DFT results

When the association complex formed by WO2(CH3)Cl and Al(CH3)3 in the gas phase before they exchange ligands to yield WO2(CH3)2 and Al(CH3)2Cl (singlet) is calculated with ωB97X-D3(BJ), the W-Cl internuclear distance for the bond broken in going from reactants to products is 2.29 Å, the W-Cl Mayer bond order (bond broken by the reaction) is 1.10, the Al-C internuclear distance for the bond broken in going from reactants to products is 2.10 Å, the Al-C Mayer bond order (bond broken by the reaction) is 0.62, the distance between the W and C atoms that become bonded in the reaction is 2.51 Å and the Mayer bond index of the W-C bond that the reaction creates is 0.45.

We ran ωB97X-D3(BJ) on the first-order saddle point on the gas-phase protolysis pathway from WOCl3F + HF to WOCl2F2 + HCl (singlet path) and found that its breaking tungsten–chlorine bond distance is 2.62 Å, its Mayer bond index of the breaking W···Cl bond is 0.53, its breaking hydrogen–fluorine bond distance is 1.12 Å, its Mayer bond index of the breaking H···F bond is 0.50, its length of the forming W–F bond is 2.12 Å and its Mayer bond index for the forming W-F bond is 0.45.

We ran ωB97X-D3(BJ) on the abstraction reaction WCl6 + GeH3 → WCl5 + GeH3Cl in the gas phase and found that its distance between the W and Cl atoms of the reacting bond in the first reactant is 2.27 Å, its first-reactant Mayer bond order for the W–Cl bond that undergoes reaction is 1.17 and its Hirshfeld partial charge on the W atom of the first reactant is 0.57 e.